DFT results

Crystal & Space group & Theory & Result \\
\hline
monoclinic Hf₃Zr₂As₂ & C2/m, no. 12 & r²SCAN & Hf 5d projected DOS at the Fermi level (states/eV per Hf atom) 0.85; Zr 4d projected DOS at the Fermi level (states/eV per Zr atom) 0.89; As 4s projected DOS at the Fermi level (states/eV per As atom) 0.014; As 4p projected DOS at the Fermi level (states/eV per As atom) 0.11 \\
CoZnGa & Pmmm & r²SCAN & Co 3d projected DOS at the Fermi level (states/eV per Co atom) 0.46; Zn 3d projected DOS at the Fermi level (states/eV per Zn atom) 0.015; Ga 4s projected DOS at the Fermi level (states/eV per Ga atom) 0.008; Ga 4p projected DOS at the Fermi level (states/eV per Ga atom) 0.12 \\
tetragonal LaAl₆ & P4/nbm, no. 125 & r²SCAN & La 5d projected DOS at the Fermi level (states/eV per La atom) 0.24; La 4f projected DOS at the Fermi level (states/eV per La atom) 0.051; Al 3p projected DOS at the Fermi level (states/eV per Al atom) 0.11 \\
monoclinic La₆Ir₂TeSe₃ & C2/m, no. 12 & r²SCAN+rVV10 & La 5d projected DOS at the Fermi level (states/eV per La atom) 0.69; La 4f projected DOS at the Fermi level (states/eV per La atom) 0.075; Ir 5d projected DOS at the Fermi level (states/eV per Ir atom) 0.097; Te 5s projected DOS at the Fermi level (states/eV per Te atom) 0.002; Te 5p projected DOS at the Fermi level (states/eV per Te atom) 0.047; Se 4p projected DOS at the Fermi level (states/eV per Se atom) 0.11 \\
DyNiGe & Pnma & r²SCAN & Dy 5d projected DOS at the Fermi level (states/eV per Dy atom) 0.49; Ni 3d projected DOS at the Fermi level (states/eV per Ni atom) 0.63; Ge 4s projected DOS at the Fermi level (states/eV per Ge atom) 0.020; Ge 4p projected DOS at the Fermi level (states/eV per Ge atom) 0.43 \\
tetragonal La₂Zn₄InGa₃ & P-4m2, no. 115 & r²SCAN & La 5d projected DOS at the Fermi level (states/eV per La atom) 0.51; La 4f projected DOS at the Fermi level (states/eV per La atom) 0.086; Zn 3d projected DOS at the Fermi level (states/eV per Zn atom) 0.011; In 5s projected DOS at the Fermi level (states/eV per In atom) 0.038; In 5p projected DOS at the Fermi level (states/eV per In atom) 0.25; Ga 4s projected DOS at the Fermi level (states/eV per Ga atom) 0.027 \\
Hf6Ga2B & P-62m & r²SCAN & Hf 5d projected DOS at the Fermi level (states/eV per Hf atom) 0.91; Ga 4s projected DOS at the Fermi level (states/eV per Ga atom) 0.014; Ga 4p projected DOS at the Fermi level (states/eV per Ga atom) 0.23; B 2p projected DOS at the Fermi level (states/eV per B atom) 0.16 \\
monoclinic YPt₃Ga₆ & P2₁/m, no. 11 & r²SCAN & Y 4d projected DOS at the Fermi level (states/eV per Y atom) 0.53; Pt 5d projected DOS at the Fermi level (states/eV per Pt atom) 0.21; Ga 4s projected DOS at the Fermi level (states/eV per Ga atom) 0.036; Ga 4p projected DOS at the Fermi level (states/eV per Ga atom) 0.26 \\